* T-phase (P42/nmc) HfO2 (112) film with 8 layers of metal ions and vacuum on both sides, indexed on a 3.6 × 3.6 × 5.2 Å cell, with 1 HF taken up on each face per 36 Å² cell: HSE06 on r²SCAN+rVV10 geometries (remark: not checked against measurements; it may have no barrier to the lower form; only metastable) specific surface energy (mean of both faces, relative to the crystal and free HF at 0 K) 0.3 J/m², E_form from bulk monoclinic P21/c and free molecular HF at 0 K 252.0 meV per cation, energy of adsorption on the initially bare film, per HF (negative when energetically favoured) -3.052 eV
* isolated slab with 7 metal-atom layers built from bulk P21/c ZrO2 in the (101) orientation, bare: PBEsol on r²SCAN+rVV10 geometries (remark: not checked against measurements) specific surface energy (mean of both faces) 1.6 J/m², ΔE_tot w.r.t. the bulk P21/c phase 595.8 meV per cation, magnitude of the vacuum-level step across the film 0.00 eV
* T-phase (P42/nmc) Hf0.5Zr0.5O2 (112) film with 8 layers of metal ions and vacuum on both sides, indexed on a 3.6 × 3.6 × 5.2 Å cell, Hf and Zr in alternate planes, with 1 × (O added as a peroxide) on each face per 37 Å² cell: LDA on r²SCAN+rVV10 geometries (remark: not checked against measurements) specific surface energy (mean of both faces, relative to the crystal and free O2 at 0 K) 1.5 J/m², E_form from bulk monoclinic P21/c and free molecular O2 at 0 K 508.7 meV per cation, bulk energy difference ΔE, parent phase minus monoclinic (P21/c) phase 84.7 meV per cation, magnitude of the vacuum-level step across the film 0.00 eV